- trigonal HfSnSe4 (hafnium tin selenide) [P-3m1, No. 164]: PET-OMAD-S+D3(BJ) (machine-learned potential) (remark: without LO-TO splitting) highest phonon wavenumber at q = 0 (without LO–TO splitting) 259 1/cm
- niccolite (nickel arsenide), +1.5% biaxial strain in the (10-10) plane: r2SCAN (remark: without LO-TO splitting) highest phonon wavenumber at q = 0 (without LO–TO splitting) 268 1/cm
- V3Mo2 [R-3m]: PET-OMat-S (machine-learned potential) (remark: without LO-TO splitting) highest phonon wavenumber at q = 0 (without LO–TO splitting) 261 1/cm
- monoclinic C18H16S2 [P21/c, No. 14], at 3 GPa: r²SCAN+D3(BJ) (remark: without LO-TO splitting) highest phonon wavenumber at q = 0 (without LO–TO splitting) 3238 1/cm
- Mn4Pt5 [I4/mmm]: PET-OMat-S (machine-learned potential) (remark: not the ground state; without LO-TO splitting) highest phonon wavenumber at q = 0 (without LO–TO splitting) 254 1/cm
- rhombohedral Pb2HgSnS4 (lead mercury tin sulfide) [R-3m, No. 166]: PET-OMAD-S (machine-learned potential) (remark: without LO-TO splitting) highest phonon wavenumber at q = 0 (without LO–TO splitting) 223 1/cm
- orthorhombic Ba2Au3P3 (barium gold phosphide) [Immm, No. 71]: MACE-MPA-0 (machine-learned potential) (remark: without LO-TO splitting) highest phonon wavenumber at q = 0 (without LO–TO splitting) 272 1/cm
- Mn2GeSe4 [I-42m]: PBEsol (remark: without LO-TO splitting) highest phonon wavenumber at q = 0 (without LO–TO splitting) 256 1/cm